{"compound": "rhombohedral Zn5Al3", "space_group": "R-3m, No. 166", "method": "DFT (r2SCAN)", "ε2^inter(3 eV)": 12, "ε2^inter(5 eV)": 1.6}
{"compound": "CaRu4Sn6", "space_group": "I-42m", "method": "DFT (r2SCAN)", "ε2^inter(3 eV)": 18, "ε2^inter(5 eV)": 11}
{"compound": "tetragonal LaRh2As2", "space_group": "I4/mmm, No. 139", "method": "DFT (r2SCAN)", "ε2^inter(0.5 eV)": 61, "ε2^inter(0.75 eV)": 43, "ε2^inter(1 eV)": 31, "ε2^inter(1.25 eV)": 25, "ε2^inter(1.5 eV)": 20, "ε2^inter(2 eV)": 15}
{"compound": "monoclinic Ba4IrAuBr2", "space_group": "P2/m, No. 10", "method": "r²SCAN+rVV10", "ε2^inter(3 eV)": 6.2, "ε2^inter(5 eV)": 4.4}
{"compound": "triclinic Cu5Au2Ga2", "space_group": "P-1, No. 2", "method": "DFT (r2SCAN)", "ε2^inter(0.5 eV)": 105, "ε2^inter(0.75 eV)": 89, "ε2^inter(1 eV)": 48, "ε2^inter(1.25 eV)": 34, "ε2^inter(1.5 eV)": 25, "ε2^inter(2 eV)": 18}
{"compound": "orthorhombic Ni6CuZn5", "space_group": "Immm, No. 71", "method": "DFT (r2SCAN)", "ε2^inter(3 eV)": 7.7, "ε2^inter(5 eV)": 7.8}
{"compound": "monoclinic In2Ga", "space_group": "C2/m, No. 12", "method": "DFT (r2SCAN)", "ε2^inter(0.5 eV)": 98, "ε2^inter(0.75 eV)": 72, "ε2^inter(1 eV)": 60, "ε2^inter(1.25 eV)": 47, "ε2^inter(1.5 eV)": 37, "ε2^inter(2 eV)": 20}
{"compound": "Mg4RhPd", "space_group": "P4/mmm", "method": "DFT (r2SCAN)", "ε2^inter(3 eV)": 11, "ε2^inter(5 eV)": 4.0}
{"compound": "tetragonal IrPt4Cu3", "space_group": "I4/mmm, No. 139", "method": "DFT (r2SCAN)", "ε2^inter(0.5 eV)": 131, "ε2^inter(0.75 eV)": 77, "ε2^inter(1 eV)": 71, "ε2^inter(1.25 eV)": 82, "ε2^inter(1.5 eV)": 48, "ε2^inter(2 eV)": 26}
{"compound": "tetragonal LaAuAsF", "space_group": "P4/nmm, No. 129", "method": "DFT (r2SCAN)", "ε2^inter(3 eV)": 17, "ε2^inter(5 eV)": 5.6}
{"compound": "BaMg4In2", "space_group": "P42/mnm", "method": "DFT (r2SCAN)", "ε2^inter(3 eV)": 8.0, "ε2^inter(5 eV)": 2.8}
{"compound": "Y3Zn2Al9", "space_group": "Immm", "method": "DFT (r2SCAN)", "ε2^inter(3 eV)": 23, "ε2^inter(5 eV)": 6.2}
{"compound": "trigonal Sc2ZrRu3", "space_group": "P-3m1, No. 164", "method": "DFT (r2SCAN)", "ε2^inter(3 eV)": 15, "ε2^inter(5 eV)": 12}
{"compound": "orthorhombic La3Au2Ga3", "space_group": "Cmcm, No. 63", "method": "DFT (r2SCAN)", "ε2^inter(3 eV)": 8.2, "ε2^inter(5 eV)": 8.8}
{"compound": "cubic Pd6PtZn", "space_group": "Fm-3m, No. 225", "method": "DFT (r2SCAN)", "ε2^inter(3 eV)": 9.6, "ε2^inter(5 eV)": 5.3}
{"compound": "Sc2GaBi", "space_group": "Cmcm", "method": "DFT (r2SCAN)", "ε2^inter(0.5 eV)": 20, "ε2^inter(0.75 eV)": 24, "ε2^inter(1 eV)": 21, "ε2^inter(1.25 eV)": 19, "ε2^inter(1.5 eV)": 19, "ε2^inter(2 eV)": 20}
{"compound": "orthorhombic BaPtZn2Ga", "space_group": "Imm2, No. 44", "method": "DFT (r2SCAN)", "ε2^inter(0.5 eV)": 72, "ε2^inter(0.75 eV)": 50, "ε2^inter(1 eV)": 40, "ε2^inter(1.25 eV)": 33, "ε2^inter(1.5 eV)": 28, "ε2^inter(2 eV)": 17}
{"compound": "monoclinic PdZr2Te4", "space_group": "C2/m, No. 12", "method": "r²SCAN+rVV10", "ε2^inter(0.5 eV)": 39, "ε2^inter(0.75 eV)": 34, "ε2^inter(1 eV)": 30, "ε2^inter(1.25 eV)": 18, "ε2^inter(1.5 eV)": 12, "ε2^inter(2 eV)": 13}
{"compound": "tetragonal Mg2Rh5GaP2", "space_group": "P4/mbm, No. 127", "method": "DFT (r2SCAN)", "ε2^inter(0.5 eV)": 55, "ε2^inter(0.75 eV)": 44, "ε2^inter(1 eV)": 34, "ε2^inter(1.25 eV)": 23, "ε2^inter(1.5 eV)": 20, "ε2^inter(2 eV)": 14}
{"compound": "tetragonal SrCuAuGe2", "space_group": "I-4m2, No. 119", "method": "DFT (r2SCAN)", "ε2^inter(0.5 eV)": 23, "ε2^inter(0.75 eV)": 18, "ε2^inter(1 eV)": 11, "ε2^inter(1.25 eV)": 9.0, "ε2^inter(1.5 eV)": 7.3, "ε2^inter(2 eV)": 8.2}
{"compound": "tetragonal Fe4Rh5Au", "space_group": "P4/mmm, No. 123", "method": "DFT (r2SCAN)", "ε2^inter(3 eV)": 21, "ε2^inter(5 eV)": 6.0}
{"compound": "tetragonal Y2MgInN", "space_group": "P4/mmm, No. 123", "method": "DFT (r2SCAN)", "ε2^inter(0.5 eV)": 26, "ε2^inter(0.75 eV)": 24, "ε2^inter(1 eV)": 17, "ε2^inter(1.25 eV)": 16, "ε2^inter(1.5 eV)": 14, "ε2^inter(2 eV)": 14}
{"compound": "Mg3Rh4B2", "space_group": "P2/m", "method": "DFT (r2SCAN)", "ε2^inter(3 eV)": 9.8, "ε2^inter(5 eV)": 6.4}
{"compound": "Ba8PtAu4", "space_group": "R-3m", "method": "DFT (r2SCAN)", "ε2^inter(0.5 eV)": 44, "ε2^inter(0.75 eV)": 29, "ε2^inter(1 eV)": 25, "ε2^inter(1.25 eV)": 23, "ε2^inter(1.5 eV)": 17, "ε2^inter(2 eV)": 7.2}
{"compound": "monoclinic Y4Bi2SbAs", "space_group": "P2/m, No. 10", "method": "r²SCAN+rVV10", "ε2^inter(0.5 eV)": 5.8, "ε2^inter(0.75 eV)": 1.9, "ε2^inter(1 eV)": 10, "ε2^inter(1.25 eV)": 15, "ε2^inter(1.5 eV)": 13, "ε2^inter(2 eV)": 11}
{"compound": "Ba3Au2In", "space_group": "P4/mmm", "method": "DFT (r2SCAN)", "ε2^inter(0.5 eV)": 64, "ε2^inter(0.75 eV)": 38, "ε2^inter(1 eV)": 21, "ε2^inter(1.25 eV)": 16, "ε2^inter(1.5 eV)": 13, "ε2^inter(2 eV)": 8.3}
{"compound": "orthorhombic Y2PdCu3", "space_group": "Fmmm, No. 69", "method": "DFT (r2SCAN)", "ε2^inter(3 eV)": 11, "ε2^inter(5 eV)": 4.7}
{"compound": "L12 TiAl3", "space_group": "Pm-3m, No. 221", "method": "DFT (r2SCAN)", "ε2^inter(0.5 eV)": 59, "ε2^inter(0.75 eV)": 31, "ε2^inter(1 eV)": 21, "ε2^inter(1.25 eV)": 14, "ε2^inter(1.5 eV)": 12, "ε2^inter(2 eV)": 16}
{"compound": "TiNbN2", "space_group": "P4/mmm", "method": "DFT (r2SCAN)", "ε2^inter(3 eV)": 2.2, "ε2^inter(5 eV)": 5.8}
{"compound": "tetragonal CaHfAu2", "space_group": "P4/mmm, No. 123", "method": "DFT (r2SCAN)", "ε2^inter(0.5 eV)": 42, "ε2^inter(0.75 eV)": 18, "ε2^inter(1 eV)": 21, "ε2^inter(1.25 eV)": 16, "ε2^inter(1.5 eV)": 8.6, "ε2^inter(2 eV)": 11}
{"compound": "trigonal Ca2Ni4SnSi", "space_group": "P-3m1, No. 164", "method": "DFT (r2SCAN)", "ε2^inter(0.5 eV)": 15, "ε2^inter(0.75 eV)": 5.2, "ε2^inter(1 eV)": 6.2, "ε2^inter(1.25 eV)": 10, "ε2^inter(1.5 eV)": 13, "ε2^inter(2 eV)": 9.5}
{"compound": "Sc2Al", "space_group": "I4/mmm", "method": "DFT (r2SCAN)", "ε2^inter(0.5 eV)": 56, "ε2^inter(0.75 eV)": 46, "ε2^inter(1 eV)": 36, "ε2^inter(1.25 eV)": 27, "ε2^inter(1.5 eV)": 20, "ε2^inter(2 eV)": 13}